## ScPt₅Al₂ in I4/mmm
PET-OMat-S (machine-learned potential) results
E_form: -1.1 eV per atom